Crystal & Space group & Case & experimental value & Functional & Remark & Result \\
\hline
Ra2SrMoO6 & I4/m & compare: mixture & - & PBEsol against the same mixture & - & ΔE vs. competing-phase mixture (PBEsol) -56 meV atom⁻¹ \\
BaCrF4 & I4/mcm & - & - & r2SCAN+U & - & V/N 16.9 Å³/atom \\
NdOs$_2$B$_2$ & Fddd, #70 & - & - & PBE & 4f moments left out & net magnetic moment μ 0.00 Bohr magnetons per atom \\
Ca$_2$Zr$_5$O$_{12}$ & P1, #1 & - & - & PBE & - & enthalpy of formation -3.35 eV per atom \\
Ba8PdTe5O24 & P21/m & - & - & r2SCAN & - & enthalpy of formation -2.07 eV per atom \\
K2OsO4 & P-62m & - & - & r2SCAN & - & maximum on-site magnetic moment 0.62 μB; J$_s$ 0.00 T; energy by which FM order is favored over the best competing order -184 meV per magnetic atom \\
Na$_2$AuBO$_4$ & P4$_2$/m, #84 & - & - & r2SCAN & - & calculated band gap 2.48 eV \\
Li$_2$ReCl$_6$ & C2/m, #12 & - & - & r2SCAN+rVV10 & - & net magnetic moment μ 0.00 Bohr magnetons per atom \\
MoBP & P63mc & no spin & - & r2SCAN & - & calculated band gap 0.00 eV \\
EuGaCl$_3$ & Cmcm, #63 & - & - & r2SCAN+rVV10 & - & V/N 26.9 Å³/atom \\
iron monotelluride & I$\bar{4}$m2, #119 & - & - & r2SCAN+rVV10 & - & net magnetic moment μ 0.00 Bohr magnetons per atom \\
Si$_2$H$_6$Cl & P1, #1 & - & - & r2SCAN+D4 & - & V/N 15.1 Å³/atom \\
TlO & R$\bar{3}$m, #166 & - & - & HSE06 & - & calculated band gap 0.46 eV \\
CsCoBr$_3$ & P6$_3$/mmc, #194 & bands: r2scan, kelvin: 600 & - & r2SCAN+DMFT on the frontier bands at 600 K & - & single-axis instantaneous local moment (frontier-band DMFT) 2.99 μB \\
ε1-tricopper germanide & - & - & - & r2SCAN & - & V/N 12.4 Å³/atom \\
Sr$_2$MnReO$_6$ & I4/mmm, #139 & transition: Curie & - & PBE linear response & - & Curie-Weiss temperature from linear response 843 K \\
CsLi$_3$Cd$_2$S$_4$ & I$\bar{4}$m2, #119 & - & - & HSE06 & - & V/N 23.1 Å³/atom \\
Ti$_5$CuP$_2$ & Cmcm, #63 & - & - & r2SCAN & - & net magnetic moment μ 0.00 Bohr magnetons per atom \\
Cs2LiInCl6 & R-3m & - & - & r2SCAN+rVV10 & - & enthalpy of formation -2.04 eV per atom \\
rock-salt silver(I) bromide & - & - & electronic permittivity 4.62 (NaCl type) & r2SCAN & - & electronic dielectric permittivity ε$_{el}$ (r2SCAN meta-GGA) 5.37 \\
Rb$_2$Y$_8$Se$_9$ & R$\bar{3}$m, #166 & - & - & r2SCAN & - & V/N 27.5 Å³/atom \\
K$_2$CoH$_7$ & P3m1, #156 & without spin polarization & - & r2SCAN & - & enthalpy of formation -0.19 eV per atom \\
YGeB & I41md & - & - & r2SCAN & - & shear modulus μ 85 GPa; Young's modulus E 206 GPa \\
BaCa$_3$Se$_4$ & Pm$\bar{3}$m, #221 & - & - & r2SCAN & - & density 4.06 g/cm^3; energy relative to competing phases 99 meV atom⁻¹; atomisation energy per atom 4.54 eV per atom \\